Compound, Space group, System, Theory, Average nearest-neighbor distance [Å], Average distance from the Cd site to its 12 nearest neighbors [Å]
MgCdZn2, I4/mmm, on the lattice of MgAuZn2, r²SCAN, 2.792, 2.809